- vertical WSTe/PtSe2 heterostructure of monolayers: r²SCAN+rVV10 with HSE06 band edges ΔEc (WSTe relative to PtSe2) 0.952 eV